I4/mmm Mn2Au(001) on P-4m2 CdZnTe2(100) [zincblende (110)] / r2SCAN+rVV10 (remark: this method failed a lab check: work of separation) / ideal work of separation 1.44 J/m^2
tetragonal TaO₂(100)/λ-LaBO₃(011) junction, coincidence cell 2 / r2SCAN+rVV10 (remark: this method failed a lab check: work of separation) / ideal work of separation 0.703 J/m^2
Fm-3m TiN(100) on P-4m2 InGaAs2(001) [zincblende (100)] / r2SCAN+rVV10 with HSE06 band edges (remark: this method failed a lab check: a barrier's change between two metals on one substrate) / electron barrier height -0.0752 eV / hole barrier height 0.634 eV
monoclinic As₂Se₃(010) deposited on cubic InP(110) / r2SCAN+rVV10 with HSE06 band edges / valence band offset ΔEv (positive if lower in the substrate) -0.303 eV / conduction band offset ΔEc (positive if lower in the substrate) 0.280 eV
tetragonal AlInAs₂(112) [zincblende (110)]/cubic ZnGa₂O₄(110) junction / r2SCAN+rVV10 / ideal work of separation 1.36 J/m^2 / shortest distance across the interface 1.80 angstrom / interfacial dipole shift -0.202 eV
hexagonal Mg(0001)/antifluorite Na₂Te(111) junction / r2SCAN+rVV10 / shortest distance across the interface 3.12 angstrom / interfacial dipole shift 1.12 eV
cubic CdSe(110) covered by NaTl-type LiGa(110) / r2SCAN+rVV10 with HSE06 band edges (remark: this method failed a lab check: a barrier's change between two metals on one substrate) / electron barrier height -0.815 eV / hole barrier height 2.21 eV
tetragonal SnO₂(101) deposited on α-Mg₃Sb₂(10-11), coincidence cell 4 / r2SCAN+rVV10 with HSE06 band edges / valence band offset ΔEv (positive if lower in the substrate) -3.91 eV / conduction band offset ΔEc (positive if lower in the substrate) -1.57 eV
cubic TiN(100)/tetragonal CdSnAs₂(100) junction / r2SCAN+rVV10 / shortest distance across the interface 2.64 angstrom / interfacial dipole shift -1.79 eV
CaLaAg₄ in Imm2 / r2SCAN / elastic shear modulus 17 GPa / Young's modulus of elasticity 46 GPa
orthorhombic Cu₃Sn(001)/tetragonal Sr₂Nb₅O₉(001) junction / r2SCAN+rVV10 / ideal work of separation 1.25 J/m^2 / shortest distance across the interface 2.34 angstrom / Φ(film) − Φ(substrate) 3.65 eV
Ge(001)/C₄₉-TiSi₂ interface / r2SCAN with HSE06 band edges / electron barrier height 0.421 eV / hole barrier height 0.232 eV